Computed values

[revTPSS] intermetallic Y2In in P6_3/mmc, #194: density = 5.85 g/cm³, states at Fermi level = 1.55 per eV per atom
[r²SCAN+rVV10] copper chloride (CuCl2) in P-1, #2: density = 3.64 g/cm³, energy above competing phases = 75 meV/atom, cohesive energy = 2.98 eV/atom; vs expt.: CuCl2 (C2/m): cohesive energy 2.85 eV per atom (heats of formation); CuCl2 (phase not stated): density 3.4 g/cm³ (monoclinic crystals)
[r²SCAN+U] lithium titanium oxide (Li2Ti3O6) in Fdd2, #43: density = 3.86 g/cm³, energy above competing phases = 20 meV/atom
[r²SCAN] Sc3As2Te in I4/mmm, #139: density = 5.15 g/cm³, energy above competing phases = 89 meV/atom, cohesive energy = 4.84 eV/atom, states at Fermi level = 0.32 per eV per atom
[GGA-PBEsol] scandium niobium germanide (ScNbGe) in P4/nmm, #129: density = 6.31 g/cm³, energy above competing phases = -4 meV/atom, states at Fermi level = 1.22 per eV per atom
[r²SCAN] cerium gallium germanide (Ce5Ga2Ge) in I4/mcm, #140: density = 7.05 g/cm³, energy above competing phases = 13 meV/atom, cohesive energy = 4.25 eV/atom, states at Fermi level = 1.22 per eV per atom
[r²SCAN+rVV10] intermetallic Ga2Sn3Bi2 in Pnnm, #58: density = 8.15 g/cm³, energy above competing phases = 172 meV/atom, cohesive energy = 2.91 eV/atom, states at Fermi level = 0.40 per eV per atom
[r²SCAN+rVV10] MgCdSi2P4 in I-4, #82: density = 3.15 g/cm³, energy above competing phases = -2 meV/atom, cohesive energy = 3.77 eV/atom
[r²SCAN] Hf2AsO2 in I4/mmm, #139: density = 10.89 g/cm³, energy above competing phases = 149 meV/atom, cohesive energy = 6.85 eV/atom, states at Fermi level = 0.10 per eV per atom
[r²SCAN+rVV10] mercury cadmium sulfide (Hg2CdS3) in Cc, #9: density = 6.64 g/cm³, energy above competing phases = 32 meV/atom, cohesive energy = 2.40 eV/atom
[r²SCAN+rVV10] BaPbCl2F2 in P4mm: density = 5.85 g/cm³, energy above competing phases = 13 meV/atom, cohesive energy = 4.51 eV/atom
[r²SCAN] thortveitite-type Zn2V2O7: density = 4.30 g/cm³, energy above competing phases = 23 meV/atom, cohesive energy = 5.15 eV/atom
[vdW-DF-cx] BaSrZn in P4/nmm: density = 4.27 g/cm³, energy above competing phases = -1 meV/atom, states at Fermi level = 0.93 per eV per atom
[r²SCAN+rVV10] erbium zinc germanide (Er2ZnGe4) in Amm2, #38: density = 8.40 g/cm³, energy above competing phases = 86 meV/atom, states at Fermi level = 0.28 per eV per atom
[rev-vdW-DF2] bismuth magnesium telluride (Bi2MgTe4) in R-3m, #166: density = 6.94 g/cm³, energy above competing phases = 4 meV/atom
[r²SCAN] NbO(AsO4) in P4/n, #85: density = 4.67 g/cm³, energy above competing phases = -49 meV/atom, cohesive energy = 5.47 eV/atom